formula, symmetry, case, theory, result, expt.
B1 Co2, I4/mcm, -, r²SCAN, mass per unit volume 8.29 g/cm3; ΔE vs. competing phases 9 meV per atom; energy of cohesion 5.40 eV atom⁻¹; density of states at the Fermi level 0.41 per eV per atom, density = 8100 kg/m³
A15 V₃Pd, Pm-3n, -, r²SCAN, mass per unit volume 7.79 g/cm3; ΔE vs. competing phases 4 meV per atom; energy of cohesion 4.69 eV atom⁻¹; density of states at the Fermi level 0.87 per eV per atom, -
Ca3 O8 V2, C2/m, -, r²SCAN, mass per unit volume 3.46 g/cm3; ΔE vs. competing phases 0 meV per atom; energy of cohesion 6.02 eV atom⁻¹, "Ca3 O8 V2 (II, trigonal, R3c): density = 3.172 g/cm³"
Al1 B1 Cu2 O4, I-4, -, r²SCAN, mass per unit volume 5.05 g/cm3; ΔE vs. competing phases 197 meV per atom; energy of cohesion 5.48 eV atom⁻¹, -
Ba1 N2 Th1, R-3m, -, r²SCAN, mass per unit volume 8.29 g/cm3; ΔE vs. competing phases 28 meV per atom; energy of cohesion 5.79 eV atom⁻¹, -
B6 Hf5, Cmmm, -, r²SCAN, mass per unit volume 11.97 g/cm3; ΔE vs. competing phases 14 meV per atom; energy of cohesion 7.16 eV atom⁻¹; density of states at the Fermi level 0.31 per eV per atom, -
Al1 Au2 Ti1, Pmmn, -, r²SCAN, mass per unit volume 11.82 g/cm3; energy of cohesion 4.24 eV atom⁻¹; density of states at the Fermi level 0.399 per eV per atom, -
Cu1 Gd1 O3, R-3c, -, r2SCAN+U, mass per unit volume 8.21 g/cm3; ΔE vs. competing phases 85 meV per atom, -
trirutile Cr₂WO₆, -, -, r²SCAN, mass per unit volume 6.85 g/cm3; ΔE vs. competing phases -14 meV per atom; energy of cohesion 5.95 eV atom⁻¹, density = 6680 kg/m³
BiNb2O6, C2/m, -, r²SCAN, mass per unit volume 6.37 g/cm3; ΔE vs. competing phases 115 meV per atom; energy of cohesion 5.98 eV atom⁻¹; density of states at the Fermi level 0.13 per eV per atom, -
Ba2Ru2O7, Fd-3m, -, r²SCAN, mass per unit volume 6.35 g/cm3; ΔE vs. competing phases 217 meV per atom; energy of cohesion 5.06 eV atom⁻¹; density of states at the Fermi level 0.20 per eV per atom, -
Ca2LaSbO6, Pc, no spin, r²SCAN, mass per unit volume 5.31 g/cm3; energy of cohesion 5.69 eV atom⁻¹, -
Al1 Fe3, Fm-3m, -, r²SCAN, mass per unit volume 6.70 g/cm3; ΔE vs. competing phases 46 meV per atom; energy of cohesion 4.54 eV atom⁻¹; density of states at the Fermi level 1.13 per eV per atom, density = 6.7 g/cm³
Pt2 Sb3 Sn1, P2₁, -, r²SCAN, mass per unit volume 10.49 g/cm3; ΔE vs. competing phases 46 meV per atom; energy of cohesion 4.18 eV atom⁻¹; density of states at the Fermi level 0.40 per eV per atom, -
Co4 Mn1 Pb6, Cm, -, r²SCAN, mass per unit volume 10.85 g/cm3; ΔE vs. competing phases 381 meV per atom; energy of cohesion 3.21 eV atom⁻¹; density of states at the Fermi level 0.45 per eV per atom, -
Co3 Ni1, P6₃/mmc, -, r²SCAN, mass per unit volume 9.22 g/cm3; ΔE vs. competing phases -9 meV per atom; energy of cohesion 4.73 eV atom⁻¹; density of states at the Fermi level 0.50 per eV per atom, -
Fe2Ir, I4/mmm, -, r²SCAN, mass per unit volume 12.97 g/cm3; ΔE vs. competing phases 10 meV per atom; energy of cohesion 5.65 eV atom⁻¹; density of states at the Fermi level 0.50 per eV per atom, -
Pd1 Ti4 Zn1, P4/mmm, -, r²SCAN, mass per unit volume 6.29 g/cm3; ΔE vs. competing phases -5 meV per atom; energy of cohesion 4.37 eV atom⁻¹; density of states at the Fermi level 0.70 per eV per atom, -
Ba2 O5 S1, Ibam, -, r²SCAN, mass per unit volume 4.00 g/cm3; energy of cohesion 5.03 eV atom⁻¹, -
Er4CuS3, Cmmm, -, r²SCAN, mass per unit volume 8.30 g/cm3; ΔE vs. competing phases 37 meV per atom; density of states at the Fermi level 0.57 per eV per atom, -
Ca5Y3S8, R-3m, -, r²SCAN, mass per unit volume 3.40 g/cm3; ΔE vs. competing phases 18 meV per atom; energy of cohesion 5.27 eV atom⁻¹; density of states at the Fermi level 0.31 per eV per atom, -
Sc7Tl3, Immm, -, r²SCAN, mass per unit volume 6.65 g/cm3; ΔE vs. competing phases 12 meV per atom; energy of cohesion 3.77 eV atom⁻¹; density of states at the Fermi level 0.50 per eV per atom, -
C1 F1 K1 O3 Sr1, P-6m2, -, r²SCAN, mass per unit volume 3.04 g/cm3; ΔE vs. competing phases 8 meV per atom; energy of cohesion 5.41 eV atom⁻¹, -
chalcopyrite MgSiP₂, I-42d, -, r²SCAN, mass per unit volume 2.28 g/cm3; ΔE vs. competing phases -76 meV per atom; energy of cohesion 3.82 eV atom⁻¹, "density = 2.296 g/cm³ (chalcopyrite, X-ray)"